We ran Boltzmann equation in r²SCAN+rVV10 on CuGe2O5 (space group Pmma) (temperature: 300) and found that its mean width of the phonons, as a share of their frequency, in r2SCAN at 300 K is 1.4 % and its share of the lattice thermal conductivity that is tunnelling between modes at 300 K by the Boltzmann equation in r2SCAN is 1.98 %.
When KZnGa3P4 (space group P3m1) is calculated with r2SCAN, the density is 3.78 g/cm³ and the cohesive energy is 3.22 eV/atom.